DFT results

crystal  symmetry  case  theory  remark  result  measured
Mn₇Ni₈Sn  R3̄m  -  PBE  -  magnetic moment 1.90 μB per atom  -
titanium(III) oxychloride (TiOCl)  -  2D slab  PBE  -  work function 5.29 eV  -
TaSbO5  Amm2  -  PW91  doubtful: it includes the strain energy of another functional's geometry  formation energy -2.04 eV per atom  -
Lu₃ScN  Pm3̄m  at 1.5 GPa  PET-OMAD-S (machine-learned potential)  -  volume 20.3 Å³ per atom  -
CaMnN₂  P6₃/mmc  -  PBE  -  magnetic moment 0.74 μB per atom  -
tetragonal strontium magnesium tungstate  -  -3.6% biaxial strain parallel to (001)  LDA  -  electron effective mass 1.26 electron masses  -
3C-silicon carbide  F4̄3m  at 6 GPa  GW (G₀W₀@PBEsol)  -  computed band gap 2.23 eV  SiC (cubic, F-43m) at ambient pressure: band gap 2.39 eV (300 K)
Hf₂VRu₃Si₃  Amm2  -  SevenNet-0 (machine-learned potential)  -  formation energy -0.83 eV per atom  -
Sc₂RuN₂O₂  P6̄m2  -  PBEsol  -  volume 11.6 Å³ per atom  -
ordered MoS₀.₅SeTe₀.₅  P3m1  at 2 GPa  PBE+D3(BJ)  -  volume 19.4 Å³ per atom  -
GeSiCSn  Cm  -  r2SCAN  -  lattice constant a 13.50 Å; lattice constant b 3.124 Å; lattice constant c 7.163 Å; density 5.239 g/cm³; mean distance to the nearest neighbour 2.089 Å; β of the conventional cell 103.7 °  -
Sr₃IrMnO₇  I4mm  -  PBE+U  -  magnetic moment 0.32 μB per atom  -
ZnScAlS₄  R3m  at 4 GPa  PBEsol  -  volume 19.0 Å³ per atom  -
In₄Al₂P₃Sb₃  P3m1  +1.5% strain applied along the [0001] axis  PBE  -  energy relative to the unstrained cell 1.795 meV/atom; uniaxial stress, positive in tension 1.311 GPa  -
rock-salt zinc oxide  Fm3̄m  -  WC  -  computed band gap 0.86 eV  ZnO (P63mc): band gap 3.44 eV (0 K)
WC-type NbN  P-6m2  -  PBEsol  -  density of states at the Fermi level 0.115 states/eV per atom  -